First-principles data

Calculations on the reaction Al(acac)(CH3)2* → Al(CH3)2* + acac* on Ru(0001) (acac: acetylacetonate) with r2SCAN+rVV10//rev-vdW-DF2 (remark: this method puts whole depositions too far uphill; a pose with a barely broken bond is lower) yield a ΔEr (each adsorbed species calculated separately) of 0.75 eV.